hybrid DFT (HSE06) run on CsRbCdPb (Ama2) finished: mean Rb–neighbor distance (15 nearest neighbors) = 4.337 Å